Simulation summary

We ran r²SCAN+U+rVV10 on LaCu<sub>2</sub>MnFeTc<sub>3</sub>O<sub>12</sub> in No. 1 and found that its shear modulus is 96 GPa and its Young's modulus of elasticity is 252 GPa.